Computed values

crystal, space group, method, isochoric specific heat at 298 K [J/(g K)]
Cu3PS4 (copper thiophosphate), #121, r2SCAN, 0.504
matlockite-type BaClF, P4/nmm, r2SCAN, 0.370
LiInP2O7 (lithium indium diphosphate), #4, r2SCAN, 0.601
CuInGa4Te8, P-42m, r²SCAN+rVV10, 0.228
K2Sn(OH)6 (potassium stannate trihydrate), #148, r2SCAN, 0.731
MgWO4 (magnesium tungstate), #13, r2SCAN, 0.395
Sr3YRhO6, #167, r2SCAN, 0.413
olivine-type CaMnGeO4, -, r²SCAN+U, 0.585
AgPN2, #122, r2SCAN, 0.395
Sr-hardystonite (strontium zinc silicate), -, r2SCAN, 0.521
BaSr2MgSi2O8, #164, r2SCAN, 0.493
Fe(SeO3)F, #14, r²SCAN+U, 0.570
La3NS3, Pnma, r2SCAN, 0.303
Sr2Cu(AsO4)2, #12, r2SCAN, 0.476
ScInS3, #11, r²SCAN+rVV10, 0.441
Mn3Cr4CmO12, Im-3, r²SCAN+U, 0.453
NaLiNb2O4, #164, r2SCAN, 0.538
Ca3SeS2, P-3m1, r2SCAN, 0.530
Mg3ZnO4, #47, r2SCAN, 0.754
CaBi2S4, Pnma, r²SCAN+rVV10, 0.281
In7GaP8, #216, r²SCAN+rVV10, 0.320
In7AlP8, #216, r²SCAN+rVV10, 0.330
MgCd4O5, I4/m, r2SCAN, 0.390
SrCa2CuF8, #2, r2SCAN, 0.683
BaLa2S4, #62, r²SCAN+rVV10, 0.303
Mg(NO3)2 (magnesium nitrate), #205, r2SCAN, 0.914
Zr2FePtSb2, #122, r2SCAN, 0.208
SrC2O2N2 (strontium cyanate), #161, r2SCAN, 0.562
HfB2O5, P21/c, r2SCAN, 0.389
alpha-quartz silica, -, r2SCAN, 0.732
La(CN2)F, #11, r2SCAN, 0.455
Mg3Fe2O7, #36, r²SCAN+U, 0.762